Computed values

[GGA-PBEsol] TiW2NbCo8 (P3m1): computed energy band gap = 0.00 eV
[r²SCAN] RuMoN2 (R-3m), on the lattice of TiMoN2: computed energy band gap = 0.00 eV
[r²SCAN] CsHgNO3Cl2 (P63/mmc): ΔEf = -0.97 eV atom⁻¹
[r2SCAN+rVV10] NiGeTe2 (P4/nmm): volumetric mass density = 6.390 g/cm3, nearest-neighbor distance averaged over all atoms = 2.448 Å, cell length a = 5.108 Å, c lattice constant = 7.701 Å, average distance from the Te site to its 4 nearest neighbors = 2.704 Å